| compound | case | method | remark | result |
|---|---|---|---|---|
| β-Si3N4 (10-10) with surface densities of 4.5 nm⁻² for NH2 and 4.5 nm⁻² for NH | surface N atom (bonded to 2 H and Si; accepting an H bond from N, donating an H bond to N; level with the surface's top heavy atom; one of 6 alike) | r²SCAN ΔSCF on r²SCAN+rVV10 geometries | its lab check passed, but had no case like this | binding energy Eb of the nitrogen 1s level with respect to the vacuum level on a scale anchored to one measured peak 402.44 eV; N 1s binding energy shift relative to the substrate peak 1.09 eV; N 1s XPS shift due to initial-state effects, measured from the substrate's own peak 0.15 eV; core-hole screening contribution to the N 1s BE shift relative to the substrate signal 0.94 eV |
| (101) face of alpha-cristobalite SiO2 carrying 4.9 hydroxyls per square nanometre as single silanols | N atom (in C9H27N3Sn; bonded to H, 2 C and Sn; donating an H bond to O) of reacted Sn(iPr)(NMe2)3 (turned into C9H27N3Sn (with H2 from the slab, on O)), coverage = 0.61/nm2 | HSE06 ΔSCF on r²SCAN+rVV10 geometries | its lab check passed, but had no case like this; other products may be lower | N 1s core-electron binding energy (CEBE) from the adsorbate-free substrate's vacuum level on a scale anchored to one measured line 405.82 eV |